Simulation summary

With HSE, we obtain for Sc6O (P-31m) (at 0.5 GPa) (remark: without LO-TO splitting) a top optical phonon of 345 cm⁻¹. Calculations on MgZn2SSe2 (#119) (biaxially strained by +1% in the (100) plane) with GGA-PBEsol yield an energy relative to the unstrained cell of 1.463 meV/atom and a mean in-plane stress, positive in tension of 1.123 GPa. With r²SCAN+D3(BJ), we obtain for Pt3S2Se4 (#8) a mean distance from S to its 3 nearest neighbours of 2.418 Å. Calculations on rocksalt LaO (#225) (biaxially strained by +3% in the (001) plane) with LAK yield a density of states within about 0.2 eV of the Fermi level of 0.546 states/eV per atom, a mean Fermi velocity of 6.669 10⁵ m/s, an energy relative to the unstrained cell of 22.04 meV/atom and a mean in-plane stress, positive in tension of 6.427 GPa. With r²SCAN+D3(BJ)-ATM, we obtain for VZn3 (#225) a density of states within about 0.2 eV of the Fermi level of 0.399 states/eV per atom, a mean Fermi velocity of 4.641 10⁵ m/s and a spin polarisation near the Fermi level of 47.79 %. Calculations on K2Li2SeTe (#99) with HSE yield an energy of formation of -1.26 eV per atom. With PBEsol+D3(BJ), we obtain for Na5Li3O4 (P-43m) (remark: doubtful) a hole mass (harmonic mean over directions) of 1.512 m_e. With LDA (VWN), we obtain for Mg2Pd3Zn (#123) a density of states within about 0.2 eV of the Fermi level of 0.307 states/eV per atom.